DFT results

Formula  Symmetry  System  Functional  Remark  Binding energy Eb between the vacancy and the C interstitial (zero-point vibrations omitted, positive if binding is favourable) [eV]  Eb(C–vacancy) for interstitial C (positive = bound, incl. r²SCAN ZPE) [eV]
TiN  Fm-3m  C trapped at a vacancy of Ti, C next to 1 N, host N displaced off the lattice sites  RPBE on rescaled r2SCAN geometries  not checked against measurements  1.10  1.07